Calculations on the band of the antisymmetric N-H stretch of NH2 bonded to Hf (the higher in wavenumber of 2 such; one mode per cell) at the reacting site after the step N-H* + N-Hf(NH2)3* → (N)2Hf(NH2)2* + NH3 (earlier: HfCl4 binds at N-H and loses Cl as HCl, then NH3 replaces the grafted group's Cl with NH2, releasing HCl (three times)) on β-Si3N4(0001) with 6.0 NH2 and 6.0 NH per nm² (1.5 nm² cell) with r2SCAN+rVV10 (remark: not checked against measurements; the product may have lower forms) yield an infrared intensity (per cell, field normal to the surface) of 0.2 km/mol.
Calculations on the band of the Si-O stretch of OH bonded to Si (3 modes per cell) at the reacting site before the step O-H* + SiMe3(NMe2) → O-SiMe3* + HNMe2 on α-quartz SiO₂(0001), geminal silanol density 9.7 nm⁻² (1.4 nm² supercell) with PBEsol (remark: not checked against measurements; less sure, as it couples to atoms that were held) yield an infrared intensity (per cell, field normal to the surface) of 77 km/mol.
Calculations on the band of the C-C stretch of CH3 bonded to C (mixed with the wag of CH2 bonded to C and Ru; rock of CH2 bonded to C and Ru; the higher in wavenumber of 2 such; one mode per cell) at the reacting site after the step Ru(dmbd)(CO)3 → Ru(dmbd)(CO)2* + CO* (dmbd = 2,3-dimethylbutadiene) on bare W(110) (1.1 nm² cell) with r2SCAN+rVV10 (remark: not checked against measurements; the product may have lower forms) yield an infrared intensity (per cell, field normal to the surface) of 0.0 km/mol.
With PBEsol, we obtain for the band of the wag of BH2 bonded to two Si (one mode per cell) at the reacting site after the step B2H6(g) → BH3* + BH3(g) (at the two atoms of one dimer (bare Si and bare Si)) on otherwise H-covered Si0.25Ge0.75(001)-2×1 (2.5 nm² cell) (remark: not checked against measurements; the product may have lower forms) an infrared intensity (per cell, field normal to the surface) of 0.8 km/mol.